DFT results

Crystal, Symmetry, System, Functional, Remark, Result
YTiNbIr2, "I-4m2, #119", "(100) surface, d_slab = 4.3 Å", DFT (r2SCAN), -, density of states within about 0.2 eV of the Fermi level 0.805 states/eV per atom
Pd4Ag5, "I4/mmm, #139", "(001) surface, d_slab = 6.0 Å", DFT (r2SCAN), doubtful, density of states within about 0.2 eV of the Fermi level 0.500 states/eV per atom
Au8Ag, "I4/mmm, #139", "(110) surface, d_slab = 12.2 Å", hybrid DFT (HSE06), -, density of states within about 0.2 eV of the Fermi level 0.258 states/eV per atom
Sr2ScZrO6, "P2_1/c, #14", "(010) surface, d_slab = 11.6 Å", GAM, -, density of states within about 0.2 eV of the Fermi level 1.025 states/eV per atom
Nb2RhAu2, "Immm, #71", "(001) surface, d_slab = 14.3 Å", DFT (PBEsol), -, density of states within about 0.2 eV of the Fermi level 0.963 states/eV per atom
Fr2WOCl5, "I4mm, #107", "(100) surface, d_slab = 10.7 Å", DFT (PBEsol), -, density of states within about 0.2 eV of the Fermi level 0.519 states/eV per atom
Ba5Mg, "C2/m, #12", "(100) surface, d_slab = 13.6 Å", hybrid DFT (HSE06), -, density of states within about 0.2 eV of the Fermi level 1.335 states/eV per atom
Ca3YHf2As6, "C2/m, #12", "(010) surface, d_slab = 11.9 Å", hybrid DFT (HSE06), -, density of states within about 0.2 eV of the Fermi level 0.275 states/eV per atom
Y3CuAl3Si2, P-62m, -, DFT (PBEsol), -, density of states within about 0.2 eV of the Fermi level 0.451 states/eV per atom; shear modulus (Hill average) 64.22 GPa; Young's modulus (Hill average) 157.2 GPa; elastic constant C11 157.7 GPa; elastic constant C12 60.60 GPa; elastic constant C13 60.53 GPa
FrK2CrO4, "I-42m, #121", "(100) surface, d_slab = 6.4 Å", DFT (PBEsol), -, density of states within about 0.2 eV of the Fermi level 0.627 states/eV per atom; spin polarisation near the Fermi level 89.66 %; largest spin moment on one atom 0.651 μB
TiNbMo4Ru2, R-3m, -, hybrid DFT (HSE06), -, density of states within about 0.2 eV of the Fermi level 0.774 states/eV per atom
W5Mo, "C2/m, #12", "(100) surface, d_slab = 18.9 Å", optB88-vdW, -, density of states within about 0.2 eV of the Fermi level 0.743 states/eV per atom
Zr2Ni2GeSb, "I-42d, #122", "(110) surface, d_slab = 6.3 Å", DFT (r2SCAN), -, density of states within about 0.2 eV of the Fermi level 0.369 states/eV per atom
MgCdSSe, P4/mmm, "(110) surface, 16.3 Å film", DFT (PBEsol), -, density of states within about 0.2 eV of the Fermi level 0.092 states/eV per atom
TaAlN2, "P3m1, #156", -, DFT (PBEsol), -, density of states within about 0.2 eV of the Fermi level 0.501 states/eV per atom; mean Fermi velocity 3.161 10⁵ m/s; shear modulus (Hill average) 73.44 GPa; Young's modulus (Hill average) 197.7 GPa; elastic constant C11 322.5 GPa; elastic constant C12 121.0 GPa
Ni3Cu7, "C2/m, #12", "(010) surface, d_slab = 3.5 Å", DFT (LDA), -, density of states within about 0.2 eV of the Fermi level 1.062 states/eV per atom
SrLa5In4, "P4/mmm, #123", "(110) surface, d_slab = 5.5 Å", DFT (r2SCAN), -, density of states within about 0.2 eV of the Fermi level 0.961 states/eV per atom
BaPdInSn2, -, "(100) film, about 10 Å thick (on the ordered crystal's own axes), with Al for the outermost In", DFT (r2SCAN), -, density of states within about 0.2 eV of the Fermi level 0.556 states/eV per atom
Ti4C2SbP, "P-6m2, #187", "(11-20) surface, d_slab = 4.8 Å", DFT (PBEsol), -, density of states within about 0.2 eV of the Fermi level 0.589 states/eV per atom
Nb5Te4, "I4/m, #87", "(110) surface, d_slab = 21.8 Å", DFT (PBEsol), -, density of states within about 0.2 eV of the Fermi level 0.575 states/eV per atom
Ta3Ge2, "P4/mbm, #127", "(100) surface, d_slab = 10.2 Å", DFT (PBEsol), -, density of states within about 0.2 eV of the Fermi level 0.507 states/eV per atom
MgTi2Nb, "P4/mmm, #123", -, DFT (PBEsol), -, density of states within about 0.2 eV of the Fermi level 1.223 states/eV per atom; mean Fermi velocity 2.726 10⁵ m/s
TiVAl2, "P4/mmm, #123", "(110) surface, d_slab = 7.7 Å", DFT (LDA), -, density of states within about 0.2 eV of the Fermi level 0.909 states/eV per atom
Fe2Pt3Ni, "P4/mmm, #123", "(110) surface, d_slab = 7.6 Å", DFT (r2SCAN), -, density of states within about 0.2 eV of the Fermi level 0.995 states/eV per atom; spin polarisation near the Fermi level -60.02 %; largest spin moment on one atom 3.447 μB